Calculated properties

r²SCAN+rVV10 run on CaIn2C2 (space group P2/m) finished: near-Fermi-level density of states (DOS, window half-width ≈ 0.2 eV) = 0.257 states/eV per atom